GAM predicts that Be2Zn2STe3 (space group R3m) has a bulk modulus of 46 GPa. DFT (r2SCAN) predicts that Au3Mg (space group I4/mmm) has a bulk modulus of 126 GPa. PET-MAD-S 1.6 (machine-learned potential) gives YAgO2 (space group P63/mmc) a bulk modulus of 113 GPa. DFT (PBEsol) predicts that Mg3Hg3S4Se2 (space group P3m1) has a bulk modulus of 55 GPa. hybrid DFT (HSE06) gives RbCN (space group Pmmn) a bulk modulus of 14 GPa. PET-MAD-S 1.6 (machine-learned potential) gives HfZn3Ga3 (space group R-3m) a bulk modulus of 84 GPa. hybrid DFT (HSE06) predicts that Rb2MgH4 (space group I4/mmm) has a bulk modulus of 20 GPa. DFT (PBEsol) predicts that LaRu3Ni2 (space group P6/mmm) has a bulk modulus of 196 GPa. DFT (r2SCAN) predicts that TiSn2 (space group Fddd) (on the lattice of MoSn2) has a bulk modulus of 104 GPa. DFT (PBEsol) predicts that Pd3Al (space group Pm-3m) has a bulk modulus of 192 GPa. MACE-MPA-0 (machine-learned potential) gives Hf2Zr2Al3 (space group P6/mmm) a bulk modulus of 110 GPa. DFT (PBEsol) predicts that Nb2GeAs3 (space group P-4m2) has a bulk modulus of 148 GPa. MACE-MPA-0 (machine-learned potential) gives Mg2Cd2ZnSe5 (space group Cm) a bulk modulus of 45 GPa. DFT (LDA) gives body-centered cubic K a bulk modulus of 8 GPa. Experimentally, K (Im-3m) has a bulk modulus of 3.2 GPa (bcc, 298 K). N12 predicts that Heusler LuNi2Sn (lattice parameters set to UNi2Sn values) has a bulk modulus of 107 GPa. DFT (r2SCAN) gives CaPb2S3 (space group P-3m1) a bulk modulus of 59 GPa. rVV10 gives NiTa2F12 (space group P-1) a bulk modulus of 23 GPa. SevenNet-0 (machine-learned potential) predicts that ErFeC2 (space group Amm2) has a bulk modulus of 162 GPa. DFT (PBEsol) gives Ag2Sb2MnSe6 (space group C2/m) (lattice parameters set to Ag2Sb2MnS6 values) a bulk modulus of 94 GPa. DFT (LDA) predicts that La2Se2HF (space group P-6m2) has a bulk modulus of 90 GPa. PET-OMat-S (machine-learned potential) gives SrPdPb3 (space group I4mm) (lattice parameters set to SrPdSn3 values) a bulk modulus of 74 GPa. PET-OMAD-S (machine-learned potential) predicts that Pt2Cu3Ag2 (space group R3m) has a bulk modulus of 167 GPa. PET-OMAD-S (machine-learned potential) gives Ge3Si6C (space group Imm2) a bulk modulus of 94 GPa. PET-OMat-S (machine-learned potential) gives Cu2ZnSiSSe3 (space group Cm) a bulk modulus of 67 GPa.